Simulation summary

TaNb$_{3}$As$_{6}$P$_{2}$ in Cm was studied in DFT (PBE), where its energy of mixing from Nb2As3P and Ta2As3P in the C2/m structure equals 2.986 meV/atom.